First-principles data

GaAlPAs [P3m1], +3% biaxial strain in the (0001) plane, other dimensions held by PBEsol (remark: without LO-TO splitting) -> ω<sub>max</sub>(Γ) 382 1/cm
Ca<sub>2</sub>BiI [P4/mmm] by PET-OMat-S (machine-learned potential) (remark: without LO-TO splitting) -> ω<sub>max</sub>(Γ) 160 1/cm
HgBe<sub>4</sub>S<sub>5</sub> [I-4] by SevenNet-0 (machine-learned potential) (remark: without LO-TO splitting) -> ω<sub>max</sub>(Γ) 540 1/cm
InGa4P4Sb [R3m] by PET-OMAD-S (machine-learned potential) (remark: without LO-TO splitting) -> ω<sub>max</sub>(Γ) 361 1/cm
Ti<sub>3</sub>Co<sub>4</sub>Ag [R-3m] by PBEsol (remark: without LO-TO splitting) -> ω<sub>max</sub>(Γ) 303 1/cm
MgCd4Se5 [I-4] by PET-OMAD-S (machine-learned potential) (remark: without LO-TO splitting) -> ω<sub>max</sub>(Γ) 270 1/cm
TaW<sub>7</sub> [Immm] by PBEsol (remark: without LO-TO splitting) -> ω<sub>max</sub>(Γ) 222 1/cm
Al<sub>3</sub>SbAs<sub>2</sub> [P-3m1] by PET-OMAD-S (machine-learned potential) (remark: without LO-TO splitting) -> ω<sub>max</sub>(Γ) 296 1/cm
Fe8CoNi [P3m1] by EAM (force field) (remark: without LO-TO splitting) -> ω<sub>max</sub>(Γ) 282 1/cm
Ag2ZnGeSSe3 [Cm] by PET-OMAD-S+D3(BJ) (machine-learned potential) (remark: without LO-TO splitting) -> ω<sub>max</sub>(Γ) 354 1/cm
Ru2CoAl3 [P4/mmm] by PBEsol (remark: without LO-TO splitting) -> ω<sub>max</sub>(Γ) 386 1/cm
Ca<sub>4</sub>RhGa<sub>3</sub> [Pmm2] by PET-MAD-S 1.6 (machine-learned potential) (remark: without LO-TO splitting) -> ω<sub>max</sub>(Γ) 234 1/cm
Ru<sub>5</sub>Ir [Cmmm] by PET-OMat-S (machine-learned potential) (remark: without LO-TO splitting) -> ω<sub>max</sub>(Γ) 228 1/cm
BaBi<sub>2</sub> [Cmcm] by MACE-MPA-0 (machine-learned potential) (remark: without LO-TO splitting) -> ω<sub>max</sub>(Γ) 101 1/cm
AuIn3P2Te2 [P-4m2] by r²SCAN (remark: without LO-TO splitting) -> ω<sub>max</sub>(Γ) 302 1/cm
SrMg<sub>2</sub>Sb<sub>2</sub>O<sub>8</sub> [P-3] by MACE-MPA-0 (machine-learned potential) (remark: without LO-TO splitting) -> ω<sub>max</sub>(Γ) 897 1/cm
C4H12Br6O4Ta2 [P-1] by rVV10 (remark: without LO-TO splitting) -> ω<sub>max</sub>(Γ) 3081 1/cm
Mg<sub>2</sub>In<sub>6</sub>N [Fm-3m] by PET-MAD-S 1.6 (machine-learned potential) (remark: without LO-TO splitting) -> ω<sub>max</sub>(Γ) 194 1/cm
YRu<sub>2</sub>GeP [I4mm] by MACE-MPA-0 (machine-learned potential) (remark: without LO-TO splitting) -> ω<sub>max</sub>(Γ) 312 1/cm
C<sub>3</sub>H<sub>5</sub>NTe<sub>2</sub> [P-1], on the lattice of C3H5NSe2 by r2SCAN+D3(BJ) (remark: without LO-TO splitting) -> ω<sub>max</sub>(Γ) 3144 1/cm
Mg<sub>5</sub>Ag<sub>6</sub>Ga [Immm] by PET-MAD-S 1.6 (machine-learned potential) (remark: without LO-TO splitting) -> ω<sub>max</sub>(Γ) 256 1/cm
Li3N [P6/mmm], -2% biaxial strain in the (0001) plane by r²SCAN (remark: without LO-TO splitting) -> ω<sub>max</sub>(Γ) 673 1/cm
RuPt<sub>2</sub>AgAu<sub>4</sub> [R-3m] by MACE-MPA-0 (machine-learned potential) (remark: without LO-TO splitting) -> ω<sub>max</sub>(Γ) 146 1/cm
CdHg<sub>2</sub>ZnTe<sub>4</sub> [I-4] by SevenNet-l3i5 (machine-learned potential) (remark: without LO-TO splitting) -> ω<sub>max</sub>(Γ) 162 1/cm
PbCdSe<sub>2</sub> [P3m1] by MACE-MPA-0 (machine-learned potential) (remark: without LO-TO splitting) -> ω<sub>max</sub>(Γ) 154 1/cm
Au2AgSn [R3m] by HSE06 (remark: without LO-TO splitting) -> ω<sub>max</sub>(Γ) 145 1/cm
Sr<sub>3</sub>In<sub>2</sub>Ge<sub>4</sub> [C2/m] by PET-OMAD-S (machine-learned potential) (remark: without LO-TO splitting) -> ω<sub>max</sub>(Γ) 192 1/cm
RbAlS<sub>2</sub> [Immm] by PET-OMat-S+D3(BJ) (machine-learned potential) (remark: without LO-TO splitting) -> ω<sub>max</sub>(Γ) 532 1/cm
Y<sub>2</sub>MnS<sub>4</sub> [Fd-3m] by PBEsol (remark: without LO-TO splitting) -> ω<sub>max</sub>(Γ) 325 1/cm
LaPt<sub>2</sub>Ga<sub>2</sub> [P4/nmm] by PET-OMAD-S (machine-learned potential) (remark: without LO-TO splitting) -> ω<sub>max</sub>(Γ) 223 1/cm
C<sub>2</sub>H<sub>5</sub>Cl [P2<sub>1</sub>/c], at 3 GPa by rVV10 (remark: without LO-TO splitting) -> ω<sub>max</sub>(Γ) 3117 1/cm
Ti<sub>5</sub>Co<sub>4</sub>Ag [P4/mmm] by SevenNet-l3i5 (machine-learned potential) (remark: without LO-TO splitting) -> ω<sub>max</sub>(Γ) 216 1/cm